Formula & Space group & Functional & Result \\
\hline
K3Tb3PaS8 & R-3m & r²SCAN+rVV10 & magnetic moment at the protactinium sites with 4f moments omitted 0.90 μ_B \\
TbCuB5O10 & Ibam & r2SCAN & magnetic moment at the copper sites with 4f moments omitted 0.71 μ_B \\
DyNpPo4 & Imm2 & r²SCAN+rVV10 & magnetic moment at the neptunium sites with 4f moments omitted 3.76 μ_B \\
Rb2Er2PaS6 & C2/m & r²SCAN+rVV10 & magnetic moment at the protactinium sites with 4f moments omitted 0.91 μ_B \\
LiPr2RhO6 & P2_1/c & r2SCAN & magnetic moment at the rhodium sites with 4f moments omitted 0.91 μ_B \\
TbRh3B & Pm-3m & r2SCAN & magnetic moment at the rhodium sites with 4f moments omitted 0.19 μ_B \\
CsPmMnBr6 & P312 & r²SCAN+U+rVV10 & magnetic moment at the manganese sites with 4f moments omitted 4.57 μ_B \\
Ho5PdBi2 & Pnma & r²SCAN+rVV10 & magnetic moment at the palladium sites with 4f moments omitted 0.03 μ_B \\
Sr2DyMoO6 & P21/c & r²SCAN+U & magnetic moment at the molybdenum sites with 4f moments omitted 0.54 μ_B \\
Tm6ReO12 & R-3 & r2SCAN & magnetic moment at the rhenium sites with 4f moments omitted 0.46 μ_B \\
Nd6TcO12 & R-3 & r2SCAN & magnetic moment at the technetium sites with 4f moments omitted 0.57 μ_B \\
BaNd2Mn2O7 & I4/mmm & r²SCAN+U & magnetic moment at the manganese sites with 4f moments omitted 3.47 μ_B \\
SmZn & Pm-3m & r2SCAN & magnetic moment at the samarium sites with 4f moments omitted 0.08 μ_B \\
Sr2HoIrO6 & C2/m & r2SCAN & magnetic moment at the iridium sites with 4f moments omitted 0.86 μ_B \\
ErPaMoO6 & P4_2nm & r2SCAN & magnetic moment at the protactinium sites with 4f moments omitted 0.08 μ_B; magnetic moment at the molybdenum sites with 4f moments omitted 1.04 μ_B \\
Tb7RuI12 & R-3 & r²SCAN+rVV10 & magnetic moment at the ruthenium sites with 4f moments omitted -0.09 μ_B \\
ErCo9Si2 & I4_1/amd & r2SCAN & magnetic moment at the erbium sites with 4f moments omitted -0.18 μ_B; magnetic moment at the silicon sites with 4f moments omitted -0.08 μ_B \\
Tb2Co(SO4)2(TeO3)2 & P-1 & r²SCAN+U & magnetic moment at the cobalt sites with 4f moments omitted 2.61 μ_B \\
Ho6MnBi2 & P-62m & r²SCAN+rVV10 & magnetic moment at the manganese sites with 4f moments omitted -3.68 μ_B \\
Pr5CuBi3 & P6_3/mcm & r²SCAN+rVV10 & magnetic moment at the copper sites with 4f moments omitted 0.07 μ_B \\
HoCo4B & P6/mmm & r2SCAN & magnetic moment at the boron sites with 4f moments omitted -0.08 μ_B \\
Er2Mg & I4/mmm & r2SCAN & magnetic moment at the erbium sites with 4f moments omitted 0.27 μ_B \\
Nd8CoGa3 & P6_3mc & r2SCAN & magnetic moment at the cobalt sites with 4f moments omitted 1.10 μ_B \\
Ho5NiSb2 & Pnma & r²SCAN+rVV10 & magnetic moment at the nickel sites with 4f moments omitted 0.11 μ_B \\